DFT results

CoPt$_{2}$Al$_{4}$(0001) slab (R$\bar{3}$m, rhombohedral), slab thickness = 20.3 Å
functional: r²SCAN
remark: doubtful: the average over energy may be far from the value at the Fermi level itself, and can even change the other way
average DOS within approximately ±0.2 eV of the Fermi level: 0.152 states/eV per atom

Ca$_{2}$Ir$_{2}$Ni(100) slab (Immm, orthorhombic), slab thickness = 6.5 Å
functional: r²SCAN
remark: doubtful
average DOS within approximately ±0.2 eV of the Fermi level: 0.938 states/eV per atom